Calculated properties

| crystal | space group | functional | remark | ΔH_f [eV per atom] |
|---|---|---|---|---|
| ordered Cu₃Se₀.₅S₁.₅ | R3 | r2SCAN meta-GGA | - | -0.21 |
| Rb4AuI2Cl | P2/m | MACE-MPA-0+D3(BJ) (machine-learned potential) | - | -1.46 |
| AlGa₄As₂Sb₃ | Imm2 | r2SCAN meta-GGA | - | -0.32 |
| Zn₂PBr | P4̄m2 | PET-OMAD-S (machine-learned potential) | - | -0.46 |
| rhombohedral SnCdO₃ | - | r²SCAN+D3(BJ) | doubtful: it includes the strain energy of another functional's geometry | -1.74 |
| ZnAu₂GeS₃Te | Cm | WC | doubtful: it includes the strain energy of another functional's geometry | -0.17 |
| barium platinum bismuth oxide (BaPtBiO₆) | P312 | r2SCAN meta-GGA | - | -1.31 |
| RuTiCN | P3̄m1 | r2SCAN meta-GGA | - | -0.29 |